First-principles data

CO* → C* + O* on Ru(10-11) by optB88-vdW//rev-vdW-DF2 (remark: the same calculation in rev-vdW-DF2 missed its lab check) → energy barrier for the surface reaction from the adsorbed initial state 1.59 eV, energy of the activated complex relative to the reactant in the gas phase -0.47 eV
decomposition of the RhCl adsorbate to Rh and Cl adatoms on rhodium (211) by r2SCAN+rVV10//rev-vdW-DF2 (remark: the same calculation in rev-vdW-DF2 missed its lab check; the slab's lower magnetic state isn't used) → energy barrier for the surface reaction from the adsorbed initial state 0.24 eV
surface reaction MoOF_ads → MoO_ads + F_ads on single-crystal Mo(110) by RPBE//rev-vdW-DF2 → energy barrier for the surface reaction from the adsorbed initial state 0.91 eV